tetragonal Ge1 Si2 Sn1 in P-4m2, no. 115 / MACE-MPA-0 (machine-learned potential) / bulk elastic modulus: 70 GPa
HfNb5N6 in R32 / PET-MAD-S 1.6 (machine-learned potential) / bulk elastic modulus: 233 GPa